Simulation summary

Within RPBE on rescaled rev-vdW-DF2 geometries, in-diffusion of O at Mo/Si-terminated tetragonal MoSi2(110) (1.9 O/nm², most stable surface site → most stable subsurface site within the top 2.15 Å) (remark: not checked against measurements) is found to have an energy barrier for the entire pathway, neglecting zero-point vibrational energy of 2.45 eV.
Within RPBE//r2SCAN+rVV10, the ligand transfer F* + SiCl4 → Cl* + SiFCl3, which hands Cl to a top Sc atom (originally bonded to 6 F) on sixfold-coordinated site on ScF3(100) (cell area 1.62 nm²) (remark: r2SCAN+rVV10 missed its lab check on barriers; a more strongly bound state lies off this path) is found to have an Ea,overall (largest rise from any state to a later one, incl. desorption) of 1.17 eV.
O out-diffusion at the Ru(10-11) surface (most weakly bound atom of a 15.1 atoms/nm² O adlayer (10 per cell), the rest remaining adsorbed, from its most stable site at a depth of 2.15–4.3 Å to its most stable subsurface site within 2.15 Å of the surface) was studied in rev-vdW-DF2 (remark: not checked against measurements), where its energy barrier for the entire pathway, neglecting zero-point vibrational energy equals 1.07 eV, its ΔE_ZPE (transition state minus initial state) equals -0.04 eV and its rate prefactor ν at 300 °C equals 9.6e+12 s⁻¹.
Within rev-vdW-DF2//r2SCAN+rVV10, the etch step *YF2 + *O + HF(g) + HF(g) → *YF2-F + *O-H + HF(g) (HF splitting its H-F bond over YF2 and O, with a second HF as the proton's relay) on bixbyite Y2O3(111) with a fluorinated surface holding 9.3 F per nm² (initial-state d(Y–O) = 2.20, 2.22, 2.28, 2.33 Å, d(Y–F) = 2.29, 2.38 Å, 1.94 nm² surface cell) (remark: not checked against measurements; no saddle was found; the barrier from the intact adsorbed state is unknown; the surface has many forms, and lower ones may exist) is found to have an effective activation energy Ea,eff (largest rise from any state to any subsequent state, desorption included) of 0.75 eV.
Within rev-vdW-DF2, near-surface C migration away from the bulk at stepped Rh(211) (1.4 C nm⁻², initial state: lowest-energy site 2.15–4.3 Å deep, final state: lowest-energy site ≤ 2.15 Å deep) (remark: this method missed its lab check) is found to have an energy barrier for the entire pathway, neglecting zero-point vibrational energy of 1.62 eV, a ΔE_ZPE (transition state minus initial state) of -0.01 eV and a rate prefactor ν at 300 °C of 7.2e+12 s⁻¹.
Within ωB97M-V//r2SCAN+rVV10, the ligand transfer F* + SnCl4 → Cl* + SnFCl3, which hands Cl to a top Al atom (originally bonded to 2 O and 2 F) on fluorinated α-Al2O3(0001), with 10.2 F per nm² (1.37 nm² cell) (remark: r2SCAN+rVV10 missed its lab check on barriers; a higher saddle may lie on the way; no saddle was found; the barrier from the intact adsorbed state is unknown; the starting site has a lower form) is found to have an Ea,overall (largest rise from any state to a later one, incl. desorption) of 1.18 eV.
inward hopping of O at the Sc termination of ScSi(010) (axis convention c < a < b, 1.7 atoms/nm² of O, most stable adsorption site to most stable site at depth ≤ 2.15 Å) was studied in r2SCAN+rVV10 on rescaled rev-vdW-DF2 geometries (remark: not checked against measurements; run without spin, though it may be magnetic), where its energy barrier for the entire pathway, neglecting zero-point vibrational energy equals 2.29 eV.
Within r2SCAN+rVV10 on rescaled rev-vdW-DF2 geometries, outward O diffusion at TiSi(210) (Si/Ti termination) (axes b < c < a, 1.0 O atoms/nm², from its most stable site 2.15 to 4.3 Å deep to that up to 2.15 Å deep) (remark: not checked against measurements) is found to have an energy barrier for the entire pathway, neglecting zero-point vibrational energy of 0.31 eV.
Within ωB97M-V//r2SCAN+rVV10, the etch step *HfF4 + *O + HF(g) + HF(g) → *HfF4-F + *O-H + HF(g) (HF splitting its H-F bond over HfF4 and O, with a second HF as the proton's relay) on surface-fluorinated monoclinic HfO2(-111) (F coverage: 18.3 atoms/nm²) (Hf site, CN = 7, starting bonds (Å): O 1.96/1.98/2.22, F 2.01/2.05/2.14/2.34, cell 1.31 nm²) (remark: not checked against measurements; a better way to the gas may need less; the surface is metastable, as it has a lower form) is found to have an Ea,overall (largest rise from any state to a later one, incl. desorption) of 1.81 eV.
The etch step *WF5 + *F → WF6(g) (the W is an adatom, and takes F from the terrace) on (110) surface of tungsten carrying 0.9 F per nm² on the terrace (cell area 1.13 nm²) was studied in rev-vdW-DF2//r2SCAN+rVV10 (remark: not checked against measurements; a higher saddle may lie on the way; the initial surface has a lower form; the path was followed in a higher electronic state; the saddle may be that of another motion), where its Ea,overall (largest rise from any state to a later one, incl. desorption) equals 3.03 eV.
in-diffusion of H at Si/Ti-terminated C54-TiSi2(131) (axes a < b < c, the most weakly bound atom of an adsorbed layer of 9.5 H atoms/nm² (7 per cell), with the others left on the surface, from its most stable site up to 2.15 Å deep to that 2.15 to 4.3 Å deep) was studied in r2SCAN+rVV10 on rescaled rev-vdW-DF2 geometries (remark: not checked against measurements), where its energy barrier for the entire pathway, neglecting zero-point vibrational energy equals 0.53 eV.
out-diffusion of N toward the ferromagnetic Co(0001) surface (N coverage 10.5 atoms/nm² (5 per cell), most weakly bound atom moving from its most stable subsurface site (depth ≤ 2.15 Å) to its most stable surface site, the rest staying adsorbed) was studied in RPBE on rescaled rev-vdW-DF2 geometries (remark: not checked against measurements; metastable, as a structure with another adatom moved lies lower; a lower route may have been missed), where its energy barrier for the entire pathway, neglecting zero-point vibrational energy equals 0.86 eV.